Computed values

We ran r²SCAN+rVV10 on the reaction Si-O + NH3 → Si-NH2 + H-O of one molecule with one Si-O bond in non-crystalline MgSiO3 (at one 1.65 Å bond chosen for a low-energy saddle point, where the Si under attack has 4 O neighbours and the leaving O has 1 Si and 2 Mg, its other bonds lying at 93° and 113° to this one) (remark: not checked against measurements; a learned potential made the glass; other bonds change too; the search is unsure in glasses with a metal) and found that its energy of the molecule beside the bond before it reacts (relative to the free gas and the empty glass) is -0.98 eV. When the reaction Si-O + HF → Si-F + H-O of one molecule with one Si-O bond in organosilicate glass (SiCOH) with CH3/Si = 1/3 (Si30C10O55H30 model) (one bond selected for low ETS, r = 1.63 Å, CN(attacked Si) = 4 O, CN(leaving O) = 2 Si, θ(Si–O–Si) = 127°) is calculated with r²SCAN+rVV10 (remark: not checked against measurements; the glass is a bond-switching model), the energy of the molecule beside the bond before it reacts (relative to the free gas and the empty glass) is -0.55 eV. When the reaction Si-H + H2O → Si-OH + H2 of one molecule with one Si-H bond in hydrogenated a-SiC containing 42 atom % H (Si40C44H60 supercell) (scissile bond 1.49 Å, one site picked for low product energy, Si reaction center bound to 1 H and 3 C, departing H bound to 1 Si) is calculated with PBE0-D3(BJ) on r²SCAN+rVV10 geometries (remark: not checked against measurements; the glass is a bond-switching model), the energy of the molecule beside the bond before it reacts (relative to the free gas and the empty glass) is -0.37 eV. We ran PBE0-D3(BJ) on r²SCAN+rVV10 geometries on the reaction B-N + NH3 → B-NH2 + H-N of one molecule with one B-N bond in sp²-hybridized amorphous BN (scission of a representative 1.5 Å bond, with 3 N around the attacked boron and 3 B around the leaving nitrogen, whose other bonds lie 114° and 115° from it) (remark: not checked against measurements; the glass is a bond-switching model; other bonds change too) and found that its energy of the molecule beside the bond before it reacts (relative to the free gas and the empty glass) is 0.16 eV.